Computed values

Pt2ZnSe3 in P-3m1 / PET-OMat-S (machine-learned potential) / enthalpy of formation: -0.39 eV per atom